crystal  space group  case  theory  remark  result
Ti2Ag  I4/mmm  +1% uniaxial strain along [100]  rSCAN  -  density of states N(E) averaged over approximately EF ± 0.2 eV 0.571 states/eV per atom; average Fermi velocity 3.758 10⁵ m/s; energy relative to the unstrained structure 0.889 meV atom⁻¹; axial stress under uniaxial loading (tensile positive) 1.208 GPa
Ta2RuAl  Immm  -  MS0  -  density of states N(E) averaged over approximately EF ± 0.2 eV 0.623 states/eV per atom; average Fermi velocity 4.151 10⁵ m/s
VRhSb  F-43m  pressurized to 5 GPa  SCAN  -  density of states N(E) averaged over approximately EF ± 0.2 eV 0.633 states/eV per atom; average Fermi velocity 2.158 10⁵ m/s; spin polarization near EF 100 %; maximum site-projected spin moment 1.156 μ_B
TaCuAl  P-62m  -  vdW-DF-cx  -  density of states N(E) averaged over approximately EF ± 0.2 eV 0.534 states/eV per atom
WCu6Sn  P4/mmm  on the lattice of WRh6Sn  HSE  -  density of states N(E) averaged over approximately EF ± 0.2 eV 0.345 states/eV per atom
Ta6Te3S  Amm2  [010] axis strained uniaxially by -3%  optB86b-vdW  -  density of states N(E) averaged over approximately EF ± 0.2 eV 0.605 states/eV per atom
MnP-type NiGe  -  -  r2SCAN+SOC  -  density of states N(E) averaged over approximately EF ± 0.2 eV 0.306 states/eV per atom
Pd3Si2  R-3m  +1.2% biaxial strain in the (0001) plane  HSE  -  density of states N(E) averaged over approximately EF ± 0.2 eV 0.311 states/eV per atom; half-trace of the in-plane stress tensor (compression negative) 2.697 GPa
Mo2Ag2Cu  I4mm  -  r2SCAN+SOC  -  density of states N(E) averaged over approximately EF ± 0.2 eV 0.653 states/eV per atom
Zr4AuZn3  P4/mmm  -  HSE  -  density of states N(E) averaged over approximately EF ± 0.2 eV 0.460 states/eV per atom
HfRuRhGa  F-43m  +1.5% biaxial strain parallel to (001)  rev-vdW-DF2  -  density of states N(E) averaged over approximately EF ± 0.2 eV 0.111 states/eV per atom; energy relative to the unstrained structure 7.318 meV atom⁻¹; half-trace of the in-plane stress tensor (compression negative) 5.223 GPa
TaNbMo2C2  P3m1  -  HSE  -  density of states N(E) averaged over approximately EF ± 0.2 eV 0.317 states/eV per atom
Si3Ge  Fm-3m  -  vdW-DF-cx  doubtful: the k-mesh, or the interpolation on it, may be too coarse  density of states N(E) averaged over approximately EF ± 0.2 eV 0.447 states/eV per atom; average Fermi velocity 14.29 10⁵ m/s
Mg2La2Ag3AuAl2  C2  -  GGA-PBEsol  -  density of states N(E) averaged over approximately EF ± 0.2 eV 0.745 states/eV per atom
B2 RhAl  Pm-3m  -1% uniaxial strain along [110]  r²SCAN  -  density of states N(E) averaged over approximately EF ± 0.2 eV 0.264 states/eV per atom; average Fermi velocity 5.844 10⁵ m/s; energy relative to the unstrained structure 1.216 meV atom⁻¹; axial stress under uniaxial loading (tensile positive) -2.963 GPa
Sc3Pd2Pt  P4/mmm  -  LDA  -  density of states N(E) averaged over approximately EF ± 0.2 eV 0.652 states/eV per atom